Al2Mg(0001) surface in P-3m1, 21.5 Å thick layer by DFT (PBE) -> work function 4.03 eV
CoNiSi2Zr(100) surface in I-4m2, 3.7 Å thick layer by DFT-LDA -> work function 4.57 eV
YHg in Pm-3m, (110) surface, 10.4 Å film by r2SCAN meta-GGA -> work function 3.60 eV
ordered W0.6Mo0.4(010) surface in Fmmm, 8.9 Å thick layer by r2SCAN meta-GGA -> work function 4.80 eV
PtSi2Ti(010) surface in Pmc21, 14.0 Å thick layer by DFT-LDA -> work function 5.01 eV
ZrPt in Cmcm, (001) surface, 12.8 Å film by DFT (PBEsol) -> work function 4.10 eV
Al2CoRu(110) surface in P4/mmm, 8.2 Å thick layer by DFT (PBE) -> work function 4.76 eV
MoRu(11-20) surface in P-6m2, 8.3 Å thick layer by DFT (PBE) -> work function 4.16 eV
Si2TiV(100) surface in Immm, 3.4 Å thick layer by DFT (PBEsol) -> work function 3.75 eV
ZnPt, (001) film, about 7 Å thick, with Hg for the outermost Pt by DFT (PBE) -> work function 4.38 eV
B27 BFe(001) surface, 6.0 Å thick layer by DFT (PBEsol) -> work function 4.63 eV [measured: BFe (Pnma): work function = 3.6 eV]
GeSiTa(0001) surface in P3212, 6.6 Å thick layer by DFT (PBE) -> work function 4.48 eV
WMnAs in P4/nmm, (100) surface, 9.4 Å film by DFT (PBEsol) (remark: doubtful) -> work function 4.82 eV
BiMn(11-20) surface in P63/mmc, 8.4 Å thick layer by DFT (PBEsol) -> work function 4.20 eV
rutile O2V(100) surface in P42/mnm, 6.9 Å thick layer by DFT (PBE) -> work function 5.78 eV [measured: O2V (P21/c): work function = 4.81 eV]
L12 Ag3Mg(111) surface in Pm-3m, 9.6 Å thick layer by PBE+D3(BJ) (remark: doubtful: the k-mesh, or the interpolation on it, may be too coarse) -> work function 4.34 eV
Bi2NiPd(10-10) surface in P-3m1, 14.7 Å thick layer by DFT (PBE) -> work function 4.16 eV
CoNb4Si(101) surface in P4/mcc, 3.9 Å thick layer by DFT (PBEsol) -> work function 4.24 eV
Hg2K, (110) thin film, ~9 Å thick, outermost Hg replaced by Ag by WC -> work function 2.95 eV
CoMnSb2V2(11-20) surface in R3m, 4.1 Å thick layer by DFT (PBE) (remark: doubtful) -> work function 4.23 eV
BP, (10-10) thin film, ~8 Å thick, outermost B replaced by Ga by RPBE -> work function 4.27 eV
Al4CuRu(100) surface in I422, 8.9 Å thick layer by DFT-LDA -> work function 4.29 eV
SSeTi in P3m1, isolated sheet, 4-layer slab by DFT-LDA (remark: doubtful) -> work function 5.65 eV
TaN, (10-10) film, about 8 Å thick by DFT (PBE) -> work function 4.33 eV
TiAl4 in C2/m, (110) surface, 9.0 Å film by DFT-LDA -> work function 4.25 eV
ZrTa in Cmmm, (010) surface, 11.9 Å film by r²SCAN+D3(BJ)-ATM+SOC -> work function 3.95 eV
ordered Hf0.5Zr0.5N(001) surface in I41/amd, 4.6 Å thick layer by DFT (PBEsol) -> work function 2.82 eV
MgAgAs-type AuPbY(110) surface, 9.5 Å thick layer by r2SCAN meta-GGA -> work function 3.72 eV
GePdPtSi(010) surface in Pmc21, 18.3 Å thick layer by MS2 -> work function 4.27 eV
LaScTe3 in P3m1, sheet, 3 layers by PBE+D3(BJ) (remark: doubtful) -> work function 4.15 eV
GeNiPd(001) surface in P4/nmm, 18.9 Å thick layer by DFT (PBEsol) -> work function 4.43 eV
NbS2 in P63/mmc, isolated sheet, 2-layer slab by DFT (PBEsol) -> work function 6.16 eV